crystal, symmetry, system, theory, remark, result
LaAu4AgGa2, R-3m, -, PET-OMAD-S (machine-learned potential), -, C44 25.25 GPa; Poisson's ratio νH in the Hill approximation 0.421; longitudinal wave velocity of the polycrystalline aggregate 3.055 km s⁻¹; polycrystalline shear wave velocity 1.127 km s⁻¹; Debye temperature ΘD from the average sound velocity 141.6 K
Ti3AuAl2, Cmmm, "(010) surface, 11.7 Å film", r2SCAN+SOC, -, mean density of states in a window of roughly ±0.2 eV centred on EF 1.148 states/eV per atom
N2ScY, Pmmm, "point defect V_N^0 (next to 2 Sc and 4 Y), 24-atom host supercell, chemical potentials taken from the elemental phases", r²SCAN, -, formation energy 4.0 eV
ordered Mg2.5Zn0.5Cu2, P4/mmm, "(101) surface, 9.2 Å slab", GGA-PBEsol, -, γ_surf 1.2 J/m²
CCoFeGe2La2, Cm, -, HSE, -, mean density of states in a window of roughly ±0.2 eV centred on EF 0.358 states/eV per atom
A15 Nb3Si, -, "point defect Mn_Si, with 25% manganese", PBEsol+SOC, -, mean density of states in a window of roughly ±0.4 eV centred on EF 0.919 states/eV per atom
Cl2O2Pb2Sr, C2/m, -, r2SCAN+rVV10, doubtful, hole eff. mass (directional harmonic avg.) 2.605 m₀
Si4GeSn3, R3, "neutral Si vacancy (next to 1 Ge and 3 Sn), 32-atom cell, from the pure elements", r²SCAN, -, formation energy 0.8 eV